compound  case  functional  remark  log10 of the ratio of the uptake rate on Mo(110) to that on Ta2O5 at 150 °C  log10 of the ratio of the uptake rate on Mo(110) to that on Ta2O5 at 250 °C  log10 of the ratio of the uptake rate on Mo(110) to that on Ta2O5 at 350 °C
bare Mo(110) vs. a-Ta2O5 (4.7 OH/nm²)  initial uptake of Mo(CO)6 with no inhibitor, at 10 Pa precursor  transition-state theory on optB88-vdW//r2SCAN+rVV10 (no better than guessing on published processes)  r2SCAN+rVV10 missed its lab check on sticking probabilities; first steps on ideal surfaces, not a film's selectivity; one patch of a glass that a learned potential made; the slab has a lower form; this approach missed its lab check on selectivity; uptake on Mo(110) may be too high  9.4  8.5  7.8